Computed values

bare Al(111) surface, ordered monolayer of the amine C18H39N (R-NH2 → RNH2*, R = octadecyl), 4.15 molecules per nm², 2 per cell by optB88-vdW on rev-vdW-DF2 geometries (remark: this kind of calculation missed its lab check; such changes were mostly too negative; noisy by about 0.05 eV; a thicker slab binds a little more weakly; its size may be too small, as electrons may leak into the layer) -> work function difference (coated minus uncoated) -2.51 eV